Calculated properties

Calculations on La$_4$SnPb$_3$O$_4$ in I4mm with r2SCAN meta-GGA yield an excess enthalpy over a mechanical mixture of P4/nmm LaSnO and P4/nmm LaPbO of 1.421 meV/atom.